Formula & Symmetry & Functional & D$_{calc}$ [g/cm³] & Energy relative to competing phases [meV per atom] & Cohesive energy E$_{c}$ [eV/atom] & experiment \\
\hline
cubic perovskite CsCaBr3 & Pm-3m & PBE & 3.57 & -6 & 3.35 & CsCaBr3 (Pm-3m): density 3.72 g/cm³ (Eu2+-doped) \\